Simulation summary

When Ba7Mo4Tc4O24 (No. 215) is calculated with r²SCAN, the magnetic moment per atom is 0.15 μ_B/atom.

When CdZn2TeSe2 (Cmc21) is calculated with r2SCAN+rVV10, the magnetic moment per atom is 0.00 μ_B/atom.

When TaWMn3Si (No. 186) is calculated with r²SCAN, the magnetic moment per atom is 0.00 μ_B/atom.

We ran r²SCAN on SmNi3Al4O12 (Im-3) (remark: 4f moments left out) and found that its magnetic moment per atom is 0.15 μ_B/atom.

When AsTeF (P-1) is calculated with r2SCAN+rVV10, the magnetic moment per atom is 0.00 μ_B/atom.

When Fe3N3H2 (No. 1) is calculated with r²SCAN, the magnetic moment per atom is 0.00 μ_B/atom.

When Ca2YP (No. 72) is calculated with r²SCAN, the magnetic moment per atom is 0.07 μ_B/atom.

When Ti12MnAl3 (No. 187) is calculated with r²SCAN, the magnetic moment per atom is 0.00 μ_B/atom.

When Sr2NiRhO6 (No. 225) is calculated with r2SCAN+U, the magnetic moment per atom is 0.00 μ_B/atom.

When HfO(NO3)2 (No. 60) is calculated with r2SCAN+rVV10, the magnetic moment per atom is 0.00 μ_B/atom.

We ran r²SCAN on Zr7N8 (Cmcm) and found that its magnetic moment per atom is 0.00 μ_B/atom.

We ran r²SCAN on Sc2Ga3N5 (No. 186) and found that its magnetic moment per atom is 0.00 μ_B/atom.

When NbMn4Al8 (No. 139) is calculated with r²SCAN, the magnetic moment per atom is 0.75 μ_B/atom.

When Mn3W2O8 (No. 15) is calculated with r2SCAN+U, the magnetic moment per atom is 0.00 μ_B/atom.

We ran r2SCAN+U on La2NiO5 (P21/c) (remark: the magnetic order is undecided) and found that its magnetic moment per atom is 0.00 μ_B/atom.

We ran r²SCAN on Mg3Ga2O4 (No. 1) and found that its magnetic moment per atom is 0.00 μ_B/atom.